Computed values

## tetragonal YZr4N4 in I4/m
r²SCAN results
energy width of the hyperbolic regime: 0.00 eV
CIE 1976 a,b chroma: 11
L*: 83
a*: -5
b* color value (+ yellow, − blue): 10
minimum plasma energy over polarizations: 3.73 eV